According to DFT (PBEsol), AsMnV in No. 129 (+0.75% biaxial strain in the (100) plane) has a calculated band gap of 0.0 eV. At the PET-OMAD-S (machine-learned potential) level, Hf2HgN2 in No. 99 (remark: without LO-TO splitting) shows a highest phonon wavenumber at q = 0 (without LO–TO splitting) of 611 cm^-1. At the DFT-LDA level, GeReTi in No. 189 shows a DOS near E_F (about ±0.2 eV) of 0.241 states/eV per atom. At the HSE06@PBE level, AgCl6Cs2Ga in No. 164 (+1.6% uniaxial strain along [0001]) shows a calculated E_g^dir of 3.912 eV.